Computed values

| crystal | symmetry | case | method | result |
|---|---|---|---|---|
| rhombohedral Fe₂IrOsTa₄ | R-3m | -3.6% uniaxial strain along [0001], other dimensions held | PBEsol | avg. NN distance r_NN 2.591 Å; minimum first-shell distance around Os 2.596 Å; d_max from Os to its first coordination shell 2.677 Å |
| orthorhombic O₆Si₂Sn | C222 | on the lattice of GeSi2O6 | r2SCAN | computed minimum direct band gap 4.078 eV |